First-principles data

The etch step (*N)3SiF + HF(g) + HF(g) → (*N)2SiF2 + *NH + HF(g) (HF breaking the Si-N back bond, with a second HF as the proton's relay) on a-Si3N4 (NH2 areal density = 4.3 nm⁻², NH areal density = 4.3 nm⁻²) (site: Si, initial bonds: F 1.60 Å, N 1.73 Å, N 1.76 Å, N 1.78 Å, bond broken: 1.78 Å, cell area: 1.16 nm²) was studied in RPBE//r2SCAN+rVV10 (remark: not checked against measurements; a proton is already shared or passed in the adsorbed state; one patch of a glass that a learned potential made; one site of one small amorphous model; the surface is metastable, as it has a lower form), where its total adsorption energy of the two co-adsorbed reactants (negative for exothermic adsorption) equals -0.87 eV.

The etch step (*O)SiF3 + HF(g) + HF(g) → *OH + HF(g) + SiF4(g) (HF breaking the last Si-O back bond, with a second HF as the proton's relay; once the site has reacted with 2 HF) on amorphous SiO2 with 4.1 × 10¹⁴ F atoms/cm² (Si site with initial Si-F bond lengths of 1.56, 1.57 and 1.57 Å and Si-O of 1.60 Å, cleavage of the 1.60 Å bond, 1.45 nm² surface cell) was studied in HSE06-D3(BJ)//r2SCAN+rVV10 (remark: not checked against measurements; one patch of a glass that a learned potential made; one site of one small amorphous model; the surface is metastable, as it has a lower form), where its total adsorption energy of the two co-adsorbed reactants (negative for exothermic adsorption) equals -0.94 eV, its relative energy of the separated products (separated reactants = 0) equals 0.03 eV, its ΔE_rxn from isolated reactants to adsorbed products (before desorption) equals -0.46 eV and its E_des (both gaseous products together) equals 0.49 eV.